CoCN₂ [P6₃/mmc] by DFT (r2SCAN) → electron density of states mass 4.7 m_e, effective density of conduction states at 300 K 2.5e+20 per cm³, distance to the next conduction band of its spin 1.19 eV, hole mass 2.0 m_e, hole density of states mass 10 m_e, effective density of valence states at 300 K 8.2e+20 per cm³
jarlite-type Na₂Sr₇Al₆F₃₄ by DFT (r2SCAN) → bulk over shear modulus 2.00, longitudinal sound speed 5.57 km/s, transverse sound speed 3.05 km/s, mean sound speed 3.40 km/s, Debye temperature 436 K, minimum lattice thermal conductivity 1.2 W/(m K)
lutetium niobium oxide LuNbO₄ [C2/m] by DFT (r2SCAN) → electron density of states mass 1.4 m_e, effective density of conduction states at 300 K 4.2e+19 per cm³, distance to the next conduction band 0.44 eV, hole mass 6.5 m_e, hole density of states mass 15 m_e, effective density of valence states at 300 K 1.5e+21 per cm³
MnZrTe4 [P2/m] by r2SCAN+rVV10 → band centre from the Fermi level (filled shells, Te 5p) -2.63 eV
K3Ag2MnBr9 [P-3m1] by r2SCAN+U+rVV10 → nearest neighbours (Mn–Br) 2.59 Å, nearest neighbours (Ag–Br) 2.65 Å, nearest neighbours (K–Br) 3.73 Å
NaRh(CO₃)₂ [R3̄] by DFT (r2SCAN) → bulk over shear modulus 1.79, longitudinal sound speed 5.85 km/s, transverse sound speed 3.31 km/s, mean sound speed 3.68 km/s, Debye temperature 503 K, minimum lattice thermal conductivity 1.5 W/(m K)
Pd5Zn2In [I4/mmm] by DFT (r2SCAN) → quadrupole coupling size (In) 22.1 MHz, highest NQR line (In) 3.68 MHz
Pr₂Nb₂O₇Cl₂ [C2/m] by r2SCAN shifted to the HSE06 gap → refractive index at 589 nm (nearly perpendicular to the ab plane) 2.17, refractive index at 589 nm (at 8° from a) 2.20, refractive index at 589 nm (along b) 2.23